Calculated properties

CdAu3P6 [C2]; PBEsol (remark: doubtful: the cell and its end members may not have kept one structure); energy of mixing from Au2P3 and Cd2P3 in the C2/m structure -5.952 meV/atom